RPBE ΔSCF on r2SCAN+rVV10 geometries predicts that a surface Ti atom (bonded to H and 8 Si, and to Ge of the adsorbate; level with the adsorbate-free surface's top heavy atom) beside reacted GeH4 (split into GeH3 (on Si and Ti) and H (on Si and Ti)) on bare C54-TiSi2(001) (coverage 0.64 per nm²) (remark: its lab check passed, but had no case like this; the thin slab distorts; the surface is metastable, as it has a lower form; its calibration, in a metal, may not carry over; other products may be lower) has a Ti 2p3/2 core-level binding energy relative to EF (calibrated against one experimental peak) of 453.73 eV.
r2SCAN gives an O atom (bonded to 4 Zn; 3.26 Å from the defect) at an O vacancy (charge +2; the missing O was bonded to 1 Ga and 3 Zn; nearest metals Zn at 2.3 Å, Zn at 2.4 Å, Ga at 2.7 Å, Zn at 2.7 Å and Zn at 3.2 Å) in amorphous Ga-Zn oxide (Ga:Zn = 1:5) (remark: such values missed their lab check; a learned potential made the glass) a ¹⁷O C_Q of -1.81 MHz and an asymmetry ηQ of the quadrupole coupling tensor of 0.66.
RPBE//rev-vdW-DF2 predicts that cleavage of bromine from surface-bound SiBrCl3, with SiCl3 and Br both staying adsorbed, on Mo5Si3(110) terminated by silicon (remark: not checked against measurements) has a reaction energy relative to isolated adsorbed species, without coadsorbate interactions of -1.09 eV.
rev-vdW-DF2 gives Ta(CH3)3 surface species on an Al3Ta(110) slab with aluminum termination (remark: this method missed its lab check) a formation energy relative to Ta(s), CH4(g) and H2(g) of 2.07 eV.
r2SCAN on r2SCAN+rVV10 geometries gives the adsorbed product of the step N-TaCl4* + NH3 → N-TaCl3(NH2)* + HCl (earlier: TaCl5 binds at N-H and loses Cl as HCl) on NH2/NH-terminated β-Si3N4(0001) with 6.0 NH2 nm⁻² and 6.0 NH nm⁻² (coverage 0.67 × 10¹⁴ cm⁻²) (remark: the product may have lower forms) a ΔVL on adsorption with respect to the adsorbate-free substrate of 1.36 eV.
transition-state theory on HSE06-D3(BJ)//r2SCAN+rVV10 predicts that the reaction SiH3CH3(g) → SiH2CH3* + H* (dissociative adsorption) at the two atoms of one dimer (bare Ge and bare Ge) on clean Si(001)-2×1 whose outermost atomic layer is Ge (surface supercell of 2.36 nm²) (remark: r2SCAN+rVV10 missed its lab check on barriers) has a log10 r (r in s⁻¹ per free site), from the gas phase at 1 Torr and 400 °C of 1.3, a log10 r (r in s⁻¹ per free site), from the gas phase at 1 Torr and 600 °C of 1.5, a log10 r (r in s⁻¹ per free site), from the gas phase at 1 Torr and 800 °C of 1.7, a log10 r (r in s⁻¹ per free site), from the gas phase at 1 Torr and 1000 °C of 1.9, a log10 of the surface reaction rate constant in s⁻¹, starting from the adsorbed state, at 400 °C of 7.4 and a log10 of the surface reaction rate constant in s⁻¹, starting from the adsorbed state, at 600 °C of 8.5.
ωB97M-V/C-PCM//B3LYP-D4 predicts that the aqueous oxidation of the Si-H bond of Si(OSiH3)(SiH3)2-H (a cluster model of silicon's native oxide) by HO2⁻ (3 additional explicit water molecules, 1 M etchant, stepwise oxidation) (remark: this method missed its lab check; no saddle was found, so a constrained structure stands in for it) has a Gibbs free energy of the first transition state (Si-O bond formation) relative to the separated reactants at 25 °C of 19.8 kJ mol⁻¹.
rev-vdW-DF2 gives the reaction CH3C* + O* → CH2C* + OH* on the Ir(211) surface (remark: not checked against measurements) a reaction energy relative to isolated adsorbed species, without coadsorbate interactions of 0.13 eV.